Calculated properties

## Ru2NiAl2 (I4mm)
GGA-PBEsol results
density of states within about 0.4 eV of the Fermi level: 1.073 states/eV per atom

## Ag2AlCu (#99), Zn(Al) defect, 1 out of 8
HSE06 hybrid DFT results
density of states within about 0.4 eV of the Fermi level: 0.225 states/eV per atom